First-principles data

* Cs4Sn2S5 (Cm): r²SCAN theoretical density 3.55 g/cm3, energy relative to the most stable decomposition products 17 meV/atom, atomization energy per atom 3.32 eV/atom
* Ni3Cd2S2 (R-3m): r²SCAN theoretical density 6.85 g/cm3, energy relative to the most stable decomposition products 57 meV/atom, atomization energy per atom 3.55 eV/atom, DOS(EF) 0.38 per eV per atom